monoclinic hafnium oxide (P21/c), molybdenum at an interstitial site, charge -3, spin 1/2, about C1 symmetry, nucleus: Hf with 7 O at 2.10 to 2.28 Å and 1 Mo at 2.55 Å, 2.55 Å from the atom with the most spin by r2SCAN on HSE06 geometries (remark: hardly checked against measurements for such a metal; this charge is never the stable one; the orbital term is left out, and may be large; the isotropic part lacks core polarization) => A_iso(¹⁷⁷Hf) 38.2 MHz, ¹⁷⁷Hf anisotropic hyperfine parameter b (A∥ = a + 2b) 5.65 MHz